Computed values

crystal, system, functional, remark, result
bare (110)-oriented tungsten surface, "ordered monolayer of the alcohol C8H18O (R-OH → RO* + ½ H2, R = octyl), coverage 4.04 molecules nm⁻², 2 per surface cell", r2SCAN+rVV10 on rev-vdW-DF2 geometries, not checked against measurements, "ΔE_rxn per molecule (vs uncoated surface + gas, negative if favourable) -2.26 eV; Φ_bare 5.01 eV"
hydroxylated α-Al2O3(0001) surface with 15.3 bridging OH groups per nm², "ordered monolayer of the aminosilane C22H49NSi (O-H* + R-SiMe2(NMe2) → O-SiMe2R* + HNMe2, R = octadecyl), coverage 2.04 molecules nm⁻², 2 per surface cell", rev-vdW-DF2, not checked against measurements, "ΔE_rxn per molecule (vs uncoated surface + gas, negative if favourable) -1.54 eV; monolayer formation energy per unit area from the uncoated surface and the gas (negative if favourable) -3.1 eV/nm²"